Simulation summary

| crystal | space group | theory | reflectance (450 nm) [%] | reflectance (550 nm) [%] | reflectance (633 nm) [%] | reflectance (650 nm) [%] |
|---|---|---|---|---|---|---|
| PtZn4 | Im-3m | r²SCAN | 63 | 68 | 63 | 62 |
| Sc3Mo4 | I4/mmm, tetragonal | r²SCAN | 53 | 54 | 54 | 54 |
| BaIn4Sn3 | P4/mmm, tetragonal | r²SCAN | 67 | 65 | 61 | 61 |
| HfNiCuSi2 | I-4m2, tetragonal | r²SCAN | 47 | 49 | 51 | 51 |
| Ta3Cr | P4/mmm, tetragonal | r²SCAN | 51 | 51 | 54 | 55 |
| BaPt2Ga | R-3m | r²SCAN | 42 | 51 | 54 | 56 |
| Pd4BiSb | C2/m, monoclinic | r²SCAN | 53 | 51 | 56 | 57 |
| YPt2Cu | P4/mmm | r²SCAN | 60 | 57 | 60 | 61 |
| BaZnGa2 | R-3m, rhombohedral | r²SCAN | 48 | 50 | 48 | 49 |
| MgPd2Sb2 | Pmmn | r²SCAN | 44 | 50 | 58 | 61 |
| Ta8Nb2Al | P-1 | r²SCAN | 48 | 54 | 61 | 62 |
| Mg4PdIn | I4/mcm | r²SCAN | 71 | 80 | 82 | 83 |
| BaPd2In | R-3m, rhombohedral | r²SCAN | 43 | 46 | 49 | 50 |
| AuRhSnS3 | Cmcm | r²SCAN | 37 | 39 | 43 | 43 |
| Sr2AgSn8 | P4/mmm | r²SCAN | 74 | 79 | 81 | 81 |
| YPdGa3 | Pnma | r²SCAN | 54 | 54 | 54 | 53 |